First-principles data

Task: estimate the RPBE result for TiP-type HfP.
Answer: calculated band gap 0.00 eV

Task: estimate the PBEsol+SOC result for CsCl-type RbI [No. 221].
Answer: electron effective mass 0.28 m_e
When RbI (phase not stated) is measured, the electron mass is 0.72 m_e (polaron mass, at 5 K or lower, cyclotron resonance).

Q: What does SevenNet-0+D3(BJ) (machine-learned potential) give for orthorhombic LaInO3 [No. 62]?
A: The energy relative to the R-3c structure is -46.16 meV/atom.

Task: estimate the PBEsol result for ilmenite TiFeO3 (under uniaxial strain of -1% in the [0001] direction).
Answer: magnetic moment 0.80 μB/atom

Task: estimate the PBE+D3(BJ) result for W2MoS3Se3 [Cm] (+1.5% biaxial strain in the (001) plane).
Answer: volume 19.0 Å³/atom

Q: What does PBE give for Sb4GaVS10 [No. 8]?
A: The density is 3.754 g/cm³, the mean distance to the nearest neighbour is 2.365 Å, the lattice constant a is 6.905 Å, the lattice constant b is 18.11 Å, the lattice constant c is 6.567 Å and the β of the conventional cell is 90.06 °.

Task: estimate the PET-OMAD-S+D3(BJ) (machine-learned potential) result for InAlPSb [No. 25] (under uniaxial strain of -3% in the [001] direction, other dimensions fixed).
Answer: lowest optical phonon at the zone centre (negative if imaginary) 50.07 cm⁻¹

Task: estimate the EAM (force field) result for NiFe [No. 221].
Answer: energy relative to the CuPt type structure -109.4 meV/atom

Task: estimate the PBEsol result for SnSiGe2 [No. 160].
Answer: density 4.896 g/cm³ and mean distance to the nearest neighbour 2.459 Å

Q: What does PBEsol give for VNiSi [No. 216]?
A: The volume is 13.3 Å³/atom.

Q: What does PBEsol give for Fe2Ru3Ni3 [Pmmm] (-1.2% uniaxial strain along [010])?
A: The longest distance from Ni to its first shell of neighbours is 2.575 Å and the mean transverse strain is 0.451 %.

Q: What does GLLB-SC give for hexagonal delafossite CuScO2 (ε_biax = -2% in the (0001) plane) (remark: doubtful)?
A: The hole mass (harmonic mean over directions) is 5.562 m_e.

Q: What does AM05 give for L12 NbCo3 [Pm-3m] (-3% biaxial strain in the (001) plane)?
A: The volume is 11.2 Å³/atom.

Task: estimate the r2SCAN result for Li3Fe4NbO8 [C2/m].
Answer: magnetic moment 0.00 μB/atom

Q: What does PBE+D3(BJ) give for AuInSSe [No. 160]?
A: The density of states within about 0.2 eV of the Fermi level is 0.456 states/eV per atom and the mean Fermi velocity is 5.613 10⁵ m/s.

Q: What does PET-MAD-S 1.6 (machine-learned potential) give for geikielite (MgTiO3)?
A: The lowest optical phonon at the zone centre (negative if imaginary) is 227.8 cm⁻¹.